Computed values

[PET-OMat-S (machine-learned potential)] Ru2SrAs2 in #139, (100) face, 8.3 Å slab: surface energy = 1.24 J/m2
[WC] Al2GaP3 in #156, (11-20) face, 5.8 Å slab (remark: doubtful: it includes the strain energy of another functional's geometry): surface energy = 1.01 J/m2
[r2SCAN meta-GGA] vacancy-ordered double perovskite Cs2PtBr6 in Fm-3m, (110) surface, 3.9 Å film: surface energy = 0.14 J/m2
[PET-MAD-S 1.6 (machine-learned potential)] Pd3B in #62, (001) face, 12.1 Å slab: surface energy = 1.48 J/m2